compound, system, theory, remark, result
bare amorphous InGaZnO4, "Cl atom (bonded to Ga of the surface) of reacted BCl3 (split into BCl2 (on O and Zn) and Cl (on Ga)), coverage 0.86 per nm²", HSE06 ΔSCF on r2SCAN+rVV10 geometries, "its lab check passed, but had no case like this; one small patch, and a learned potential made the glass; other products may be lower", "Cl 2p3/2 BE (vs. E_vac of the adsorbate-free surface, one-point calibration to experiment) 204.79 eV"
α-cristobalite SiO2(101) surface with 4.9 single silanol groups per nm², "Si atom (in a molecule with no bond to the surface; bonded to N and 3 C) of intact adsorbed trimethyl(pyrrolidino)silane, adsorbate coverage of 0.61 per nm²", r2SCAN on r2SCAN+rVV10 geometries, -, "Bader effective charge of silicon in the ground state 2.85 e; Bader charge on Si in the core-hole state, including the charge of the hole 2.09 e; increase in the adsorbate's Bader electron population with the core hole (an overestimate of the charge transfer) 0.06"